Calculated properties

According to TM, ordered In0.8Ga0.2Sb (space group R3m) (remark: doubtful: the cell isn't fully relaxed) has a cell volume per atom of 33.2 A^3/atom.
According to SevenNet-l3i5 (machine-learned potential), CoPt2Ni (space group P4/mmm) has a cell volume per atom of 13.4 A^3/atom.
At the SevenNet-0 (machine-learned potential) level, Ti2CO (space group I41/amd) shows a cell volume per atom of 9.9 A^3/atom.
According to HSE06, AuGaTe2 (space group I-42d) has a cell volume per atom of 29.9 A^3/atom.
According to LDA, CsCa4P2As (space group P4/mmm) has a cell volume per atom of 32.5 A^3/atom.
At the MACE-MPA-0 (machine-learned potential) level, Y2CoPtB (space group P4/mmm) shows a cell volume per atom of 18.6 A^3/atom.
According to LAK, Al3NAs2 (space group I-4m2) (16 GPa) has a cell volume per atom of 15.9 A^3/atom.
According to revTPSS, Li2LaO6I (space group R-3) (8 GPa) has a cell volume per atom of 11.8 A^3/atom.
According to r2SCAN, Cr2FeIr9 (space group P-3m1) has a cell volume per atom of 13.8 A^3/atom.
According to rVV10, SbAsTe3 (space group C2/m) has a cell volume per atom of 32.7 A^3/atom.
According to r²SCAN+D3(BJ), ZrPtS4 (space group C2/m) has a cell volume per atom of 20.6 A^3/atom.
At the MS2 level, PbGe6Si (space group P3m1) shows a cell volume per atom of 24.5 A^3/atom.